Calculated properties

RhRu in P-3m1, trigonal by DFT-HSE06 (remark: doubtful: it includes the strain energy of another functional's geometry) → enthalpy of formation 0.01 eV atom⁻¹
Bi2In3Ba2 in C2/m, monoclinic by DFT-PBEsol → enthalpy of formation -0.53 eV atom⁻¹